Computed values

Tl2Cu2SnTe4 (Fmm2) / r²SCAN / shear modulus 15 GPa / Young's modulus 39 GPa
ZrNbO₄F (Cc) / r²SCAN / shear modulus 45 GPa / Young's modulus 115 GPa